Calculated properties

## LaAgMg3In2 (P-4m2)
HSE06 hybrid DFT results
formation enthalpy: -0.29 eV per atom

## ZrIr2Zn (P4/mmm)
DFT (PBEsol) results
formation enthalpy: -0.65 eV per atom